{"formula": "CdSe2O5", "sg": "C2/c", "xc": "r2SCAN meta-GGA", "conduction-band effective mass along b [mₑ]": 0.70, "electron effective mass along a direction 19° from [100] [mₑ]": 1.5, "electron effective mass at 19° from the normal to the ab plane [mₑ]": 6.0}
{"formula": "Cs2TiI2Br4", "sg": "I4/mmm", "xc": "r2SCAN+rVV10", "ab-plane effective electron mass [mₑ]": 3.4, "c-axis electron effective mass [mₑ]": 1.7}
{"formula": "C18H15Cl3N2Zn", "sg": "P-1", "xc": "r2SCAN+rVV10", "conduction-band effective mass at 6° to the b direction [mₑ]": 36, "electron mass in a direction 10° away from the perpendicular to the b–c plane [mₑ]": 40}
{"formula": "HoBi(AsO4)2", "sg": "I-4m2", "xc": "r2SCAN meta-GGA", "ab-plane effective electron mass [mₑ]": 0.46, "c-axis electron effective mass [mₑ]": 1.4}